Simulation summary

Crystal, Symmetry, Case, Method, Remark, Average electron effective mass [m_0]
ZrSn2S4Se2, C2/m, "sheet, 1 layer", rVV10, -, 0.62
Mg6Hg4SeSTe8, Pm, -, DFT (PBEsol), -, 0.06
tetragonal K₄RbCsO₂Cl₂, "P4/m, #83", -, DFT (PBEsol), -, 0.38
monoclinic Ga₂SeS, "P2/m, #10", -, r2SCAN+D4, -, 0.23
Rb2LiIrH6, P-3m1, -, DFT-LDA, doubtful, 0.41
trigonal Nb₄Sr₅O₁₅, "P3̄m1, #164", -, r2SCAN meta-GGA, -, 0.86
InGa4AlN6, P3, -, DFT (PBEsol), -, 0.17
trigonal InCdRbCl₆, "P312, #149", -, N12, -, 0.77
InAl4P2As3, Imm2, -, r2SCAN meta-GGA, -, 0.38
orthorhombic AgTl₃Rb₂O₂S, "Pmm2, #25", -, LAK, doubtful: the gap is so narrow that the bands may be inverted, 0.55
monoclinic Sc₃BiYLaO₉, "Cm, #8", -, r2SCAN meta-GGA, doubtful, 1.87
monoclinic Mo₂WS₄Te₂, "Cm, #8", -, r2SCAN+rVV10, -, 0.58
Ge8S3Se3Te2, Cm, -, DFT-LDA, -, 0.24
Ti2Pd2InBi, I-42d, -, WC, doubtful, 0.84
triclinic Sn₃HfCd₄O₁₂, "P1̄, #2", -, DFT (PBEsol), -, 0.20
Sn5SiN8, Pm, -, PBEsol+D3(BJ), -, 0.17
TiGeTe6, C2/m, -, r2SCAN+D3(BJ), -, 0.24
monoclinic GaCsO₂, "C2/m, #12", -, mBJ, doubtful, 0.43
trigonal MnMg₂I₆, "P3̄1m, #162", -, rVV10, doubtful, 1.84
Hf2PtS2TeSe3, Cm, -, r2SCAN+D3(BJ), -, 0.95
RbK2OCl, P4/mbm, -, DFT (PBEsol), -, 0.38
Pt3SeS5, Cm, -, r2SCAN+rVV10, doubtful, 0.29
cubic Sr₄PoS₃, "Pm3̄m, #221", -, r2SCAN meta-GGA, -, 0.39
Cs6BiSbTe6, R3m, -, HSE06 hybrid DFT, -, 0.51